Formula; Space group; Theory; Remark; Top optical phonon [cm⁻¹]
Mg4PdPt2; R-3m; MACE-MPA-0 (machine-learned potential); without LO-TO splitting; 278